DFT results

1. monoclinic ZrO2 in P21/c, Hf on Zr's site next to interstitial O, charge -1, spin 1/2, about C1 symmetry, nucleus: Zr with 8 O at 2.07 to 2.36 Å, 2.21 Å from the atom with the most spin: PBEsol on HSE06 geometries (remark: this charge is never the stable one) quadrupole coupling eQVzz/h of ⁹¹Zr 15.3 MHz, net spin on the atom (in its Voronoi cell) -0.010 electrons
2. ordered Hf0.5Zr0.5O2 in Pc, monoclinic, Ti_Hf–N_O center, polar orthorhombic phase, Hf and Zr in alternate (001) planes, charge 0, spin 1/2, on the O site with 2 Hf and 1 Zr at a mean 2.11 Å, about C1 symmetry, nucleus: Zr with 6 O at 2.02 to 2.27 Å and 1 N at 2.29 Å, 2.29 Å from the atom with the most spin: DFT-HSE06 (remark: not checked against measurements; this charge is never the stable one) quadrupole coupling eQVzz/h of ⁹¹Zr -25.8 MHz, field-gradient asymmetry η 0.76